Task: estimate the transition-state theory on r²SCAN+rVV10 (no better than guessing on published processes) result for the initial uptake of Mo(C6H6)2 after the inhibitor aniline (100 Pa; a layer with a one-molecule gap in each cell wherever it stays) on clean TiN(100) versus amorphous Al2O3 with a surface OH density of 7.2 per nm² (p_precursor = 10 Pa) (remark: this method missed its lab check on sticking probabilities; first steps on ideal surfaces, not a film's selectivity; one patch of a glass that a learned potential made; the slab has a lower form; this approach missed its lab check on selectivity; uptake on TiN(100) is rough).
Answer: decimal log of the ratio of uptake rates on TiN(100) and on Al2O3 at 150 °C 7.4